Computed values

According to LAK on r²SCAN geometries, an O atom (bonded to 2 In and 1 Zn; 3.90 Å from the defect) at an O vacancy (charge 0; the missing O was bonded to 2 In and 1 Ga; nearest metals In at 1.7 Å, Ga at 1.7 Å, In at 1.8 Å, Zn at 3.4 Å and In at 3.8 Å) in amorphous InGaZnO4 of low density (4.75 g/cm³) (remark: such values missed their lab check; a learned potential made the glass; the sign means little, as η is near 1) has a ¹⁷O quadrupole coupling constant (C_Q) of -3.09 MHz.
According to HSE06 on r²SCAN geometries, an O atom (bonded to 3 In and 1 Zn; to 2 In and 2 Zn without the defect; 2.75 Å from the defect) at interstitial H (charge -1; as H on metal; nearest metals In at 1.8 Å, In at 2.0 Å, In at 2.9 Å, Zn at 3.0 Å and Zn at 3.0 Å) in amorphous indium gallium zinc oxide with an atomic ratio of In:Ga:Zn = 1:1:2 (remark: such values missed their lab check; a learned potential made the glass; usually not the lowest form at this charge; includes a lasting rearrangement of the glass) has a ¹⁷O quadrupole coupling constant (C_Q) of -3.05 MHz.
According to HSE06 on r²SCAN geometries, an O atom (bonded to 1 In and 4 Zn at 2.00 to 2.35 Å) in amorphous oxide of In and Zn in the atomic ratio 1:3 (defect-free, quenched sample 4) (remark: such values missed their lab check; a learned potential made the glass) has a ¹⁷O quadrupole coupling constant (C_Q) of 2.82 MHz.
According to r²SCAN, an O atom (bonded to 2 In and 2 Zn; 3.06 Å from the defect) at an O vacancy holding one H (charge -1; as H on metal; the missing O was bonded to 2 In and 1 Zn; nearest metals In at 1.7 Å, In at 2.1 Å, Zn at 2.1 Å, In at 3.4 Å and In at 3.5 Å) in amorphous In-Ga-Zn oxide (In:Ga:Zn = 4:2:3) (remark: such values missed their lab check; a learned potential made the glass; metals trap two of the electrons, and in HSE06 such forms are almost never as stable as charge +1) has a ¹⁷O quadrupole coupling constant (C_Q) of 1.85 MHz and an EFG tensor asymmetry of 0.61.